First-principles data

The reaction N-H* + SiH(NMe2)3 → N-SiH(NMe2)2* + HNMe2 (first ligand exchange) on Si(100)-(2×1), with one NH2 and one H on each dimer, and every NH2 on the same side of the row (1.18 nm² cell) was studied in r²SCAN+rVV10, where its zero-point correction to the activation barrier (from the adsorbed state) equals -0.05 eV, its zero-point correction to the transition-state energy (relative to the separated reactants) equals -0.06 eV, its zero-point correction to the adsorption energy before reaction equals -0.01 eV and its zero-point correction to the reaction energy (from the separated reactants to the separated products) equals 0.00 eV. Within r²SCAN+rVV10, the etch step (*CH2)2(*O)SiF + HCl(g) → (*CH2)(*O)SiClF + *CH3 (HCl breaking the Si-C back bond; CH2 in place of two of the site's O neighbours) on α-cristobalite SiO₂(101) with 4.9 Q3 silanols per nm² (1.63 nm² surface cell) is found to have a zero-point correction to the activation barrier (from the adsorbed state) of 0.05 eV, a zero-point correction to the transition-state energy (relative to the separated reactants) of 0.11 eV, a zero-point correction to the adsorption energy before reaction of 0.06 eV and a zero-point correction to the reaction energy (from the separated reactants to the product) of 0.18 eV.